DFT results

## CsRb2Se2Tl [Pmn21]
HSE06 hybrid DFT results
computed least direct gap: 2.18 eV

## H4K2Mg [I4/mmm]
HSE06 hybrid DFT results
computed least direct gap: 2.41 eV

## Sr3(CN2)NCl [P3m1]
HSE06 hybrid DFT results
computed least direct gap: 2.30 eV

## ordered Rb1.5Na0.5WO4 [P-3m1]
HSE06 hybrid DFT results
computed least direct gap: 6.53 eV